marcasite-type osmium diphosphide(010) slab, 17.7 Å thin film by DFT (PBEsol) => conduction band minimum below the vacuum level 4.93 eV
4H-germanium(10-10) slab, film thickness: 6.9 Å, termination: H by DFT (PBEsol) => conduction band minimum below the vacuum level 3.56 eV
antimony oxybromide (SbOBr) (#129), two-dimensional (2D) nanosheet, number of layers: 1 by PBE+rVV10L => conduction band minimum below the vacuum level 4.99 eV
3C-SiC (F-43m), (110) surface, 10.8 Å film, hydrogen-capped by DFT (PBE) => conduction band minimum below the vacuum level 3.18 eV
ZrSSe, sheet by RPBE (remark: doubtful) => conduction band minimum below the vacuum level 4.99 eV
germanium dibromide (GeBr₂), two-dimensional (2D) nanosheet by DFT (PBEsol) => conduction band minimum below the vacuum level 4.15 eV
W2MoS4Se2, neutral Se-on-W antisite (next to 4 S and 2 Se) in a sheet, 27-atom cell by DFT (PBEsol) (remark: doubtful) => conduction band minimum below the vacuum level 5.12 eV
rhombohedral tungsten disulphide, two-dimensional (2D) nanosheet, 2-layer-thick film by rev-vdW-DF2 (remark: doubtful) => conduction band minimum below the vacuum level 4.13 eV
MoSTe (Cm), sheet, 1 layer by PBE+D3(BJ) => conduction band minimum below the vacuum level 3.90 eV
SrMg₂N₂(11-20) slab (#164), 3.6 Å thin film by PBE+D3(BJ) => conduction band minimum below the vacuum level 1.87 eV
chalcopyrite AgGaSe2 (I-42d), (110) surface, 6.3 Å film by DFT-LDA => conduction band minimum below the vacuum level 4.61 eV
ordered Mg₀.₅Zn₀.₅Te(100) slab (#31), 4.5 Å thin film by DFT (PBE) => conduction band minimum below the vacuum level 2.98 eV